DFT results

1. TiVO4 (P21/m): DFT (PBE) volume per atom 16.4 Å³/atom